{"formula": "CdHgTeSe", "sg": "Cm", "case": "same cell size and shape as MgHgTeSe", "xc": "PBEsol", "remark": "without LO-TO splitting", "highest-frequency Γ mode without LO–TO splitting [1/cm]": 186}
{"formula": "MgBiO3", "sg": "R-3", "xc": "r2SCAN", "mean atomic volume [A^3/atom]": 13.5}
{"formula": "AgCuCdSiTe4", "sg": "I-4", "xc": "CAM-B3LYP+SOC", "remark": "without LO-TO splitting", "highest-frequency Γ mode without LO–TO splitting [1/cm]": 366}
{"formula": "SrPb3S4", "sg": "Pm-3m", "xc": "PBE0-1/3", "remark": "doubtful: it includes the strain energy of another functional's geometry", "ΔE_mix vs. Fm-3m PbS and Fm-3m SrS [meV/atom]": -16.28}